BaSr2Ga4O9 (space group R32); r2SCAN (remark: doubtful); volume: 12 Å³/atom